* CsYSSe (No. 160): BLYP mean atomic volume 33.0 Å³/atom
* PbZn4S4Te (No. 160): r²SCAN calculated VBM–CBM gap 0.00 eV
* ordered AlAs0.4Sb0.6 (No. 119), -2% biaxial strain in the (001) plane: MS0 E(ε) − E(0) 7.166 meV/atom, average of the two in-plane principal stresses (tension taken as positive) -2.157 GPa
* MgY3C (No. 221): LAK enthalpy of formation -0.31 eV/atom